{"formula": "NiNaIO6", "sg": "#149", "xc": "DFT-r2SCAN", "max. principal κL (300 K, BTE, r2SCAN) [W/m·K]": 18.77}